Simulation summary

formula & case & functional & remark & result \\
\hline
gaseous P(vinyl) & name: vinylphosphorus & CCSD(T)//ωB97X-D3(BJ) & not checked against measurements & vertical ionisation energy (VIE) 9.68 eV; adiabatic ionization energy (rearranged cation) 8.85 eV; adiabatic electron affinity (rearranged anion) 0.72 eV; vertical detachment energy of the rearranged anion 1.09 eV \\
antipolar orthorhombic (Pbca) ZrO2 with Ce on 6.25% of the cation sites & clamped to the polar phase's (001) plane at -1% biaxial strain, in its own lowest orientation, one quasi-random Zr30Ce2O64 cell & DFT-LDA & not checked against measurements & energy relative to the polar orthorhombic Pca2_1 film -13.2 meV per formula unit \\
otherwise bare GaN(101̄0) & reaction Al(CH3)3(g) + NH2* → NH(Al(CH3)2)* + CH4(g) (exchange with a surface group; the two bonds swap partners) at a surface Ga atom, a neighbouring N bears H, 1.32 nm² cell & r2SCAN+rVV10 & - & length of the newly formed Al-N bond in the product 1.83 angstrom \\
the gas-phase dissociation CFBr⁻ → CF⁻ + Br & - & ωB97M-V//ωB97X-D3(BJ) & not checked against measurements & 0 K dissociation energy 3.46 eV \\